First-principles data

## Ta3W2Cu in P4/mmm
HSEsol results
calculated bandgap energy: 0.0 eV

## tetragonal Sc2FeCuCo4C2 in I4/mmm, tetragonal
HSE06 results
remark: without LO-TO splitting
maximum zone-center phonon frequency (no LO-TO splitting): 740 1/cm

## CdZn5S5Se in P3m1
LDA results
mean atomic volume: 20 Å³ per atom

## tetragonal FeCo2Sb in I4/mmm, tetragonal
PBEsol results
volumetric mass density: 9.707 g cm⁻³
mean nearest-neighbour (NN) spacing: 2.563 angstrom
cell length a: 3.893 angstrom
cell length c: 6.672 angstrom
⟨d⟩ from the Co site to its 12 NNs: 2.626 angstrom

## tetragonal Ti2Ir in I4/mmm, tetragonal
PBEsol results
elastic-constant Debye temperature T_D: 420.3 K

## orthorhombic Ni4GaAlSn2 in Pmmm, orthorhombic
HSE06 results
calculated bandgap energy: 0.0 eV

## Zr6Ga2P in P-62m
r²SCAN results
electrical resistivity at 300 K: 58 μΩ-cm

## trigonal PbGe8Si3 in P3m1, trigonal, +1.5% shear deformation between [1-100] and [11-20]
MACE-MPA-0 (machine-learned potential) results
strain-induced change in total energy: 0.600 meV per atom
shear component of the stress tensor: 0.535 GPa

## tetragonal SrHfPd2 in P4/mmm, tetragonal
r²SCAN results
lowest q = 0 optical phonon frequency ν_opt (minus sign if imaginary): 61.61 1/cm

## FrBe2BO3F2 in R32, -2% biaxial strain in the (0001) plane
PET-MAD-S 1.6+D3(BJ) (machine-learned potential) results
mean atomic volume: 14 Å³ per atom

## hexagonal Ti4CdC2P in P-6m2, hexagonal
HISS results
calculated bandgap energy: 0.0 eV

## ZrVSb in I4/mmm
r²SCAN results
mean atomic volume: 20 Å³ per atom